Task: estimate the r²SCAN result for GdRe2Si2 (I4/mmm).
Answer: calculated VBM–CBM gap 0.00 eV

Q: What does GW (G0W0 from r2SCAN) give for TbHTe (P-6m2) (remark: 4f levels left out)?
A: The calculated VBM–CBM gap is 2.59 eV.